DFT results

Crystal	System	Functional	Remark	Initial-state O 1s core-level binding energy shift relative to the O average in the defect-free film [eV]	Initial-state O 1s core-level shift (CLS) from the same atom's binding energy in the pristine structure [eV]
InGaZnO₄ quenched into the amorphous state at 270 K ps⁻¹	O atom (bonded to 1 In and 2 Ga; 3.86 Å from the defect) at an O vacancy (charge +2; the missing O was bonded to 1 In and 2 Ga; nearest metals Ga at 2.1 Å, In at 2.2 Å, Ga at 2.4 Å, Zn at 3.0 Å and Ga at 3.0 Å)	r²SCAN	not checked against measurements; a learned potential made the glass; includes a lasting rearrangement of the glass; without the cell's charged background, about 0.2 eV higher per unit of positive charge; with the core hole its sign may differ	0.20	0.18